First-principles data

According to rev-vdW-DF2, an adlayer of Cp on Al/Cu-terminated η2-CuAl(001) (axes b < c < a) (1.48 nm² cell) (remark: not checked against measurements) has an average formation energy per adsorbate with respect to CH4 and H2 gases, 4.7 adsorbates/nm² of 5.61 eV.